DFT results

Calculations on TaAlSi (tantalum aluminum silicide) in #43 with PET-OMAD-S (machine-learned potential) yield a K_0 of 159 GPa.

Calculations on Ba2CuAuO4 in C2/m with PBEsol yield a K_0 of 81 GPa.

Calculations on Be2Cd2S3Se in #160 with PBEsol yield a K_0 of 69 GPa.

Calculations on Sr2Bi2S5 (strontium bismuth sulfide) in #12 with PBEsol yield a K_0 of 54 GPa.

With PBEsol, we obtain for intermetallic ZrTi2W in #123 a K_0 of 132 GPa.

Calculations on Ca2SbF in #59 with PBEsol yield a K_0 of 47 GPa.

With PBEsol, we obtain for AgCd2GaO4 (silver cadmium gallium oxide) in #31 a K_0 of 99 GPa.

With SG4, we obtain for CsRbLi2Te2 (cesium rubidium lithium telluride) in #99 a K_0 of 17 GPa.